Calculated properties

1. Tl3AsS3 [R3m]: r²SCAN (remark: signs depend on the cell's orientation) second-harmonic generation coefficient d31 -26.8 pm/V, second-harmonic generation coefficient d22 -11.0 pm/V, second-harmonic generation coefficient d33 9.60 pm/V
2. full-Heusler YPd2Bi, conduction-band electrons: r2SCAN + spin-orbit coupling (remark: The undoped crystal's own electrons and holes change the coefficient by 10 μV/K or more up to 10²¹ per cm³ at 300 K, up to 10²¹ at 600 K and up to 10²¹ at 900 K, and the second set's often at heavier doping and lower temperature too. Those values, of which some even have their sign reversed, hang on the overlap, and on giving electrons and holes the same relaxation time. HSE06 gives these bands no gap) Seebeck coefficient at 600 K and a carrier concentration of 1e+18 cm⁻³ 4 μV K⁻¹, Seebeck coefficient at 600 K and a carrier concentration of 1e+19 cm⁻³ 4 μV K⁻¹, Seebeck coefficient at 600 K and a carrier concentration of 1e+20 cm⁻³ 3 μV K⁻¹, Seebeck coefficient at 600 K and a carrier concentration of 1e+21 cm⁻³ -14 μV K⁻¹